First-principles data

Formula, System, Theory, Remark, Transition level above valence band of Si (0/-1) [eV]
an N vacancy near the interface of Si4O5N2 on Si(001), "3.7 Å into the amorphous Si4O5N2 from interface 2, at a site bonded to 3 Si", TASK, one site in one model; a metastable level in HSE06; the same calculation in HSE06 missed its lab check, 0.78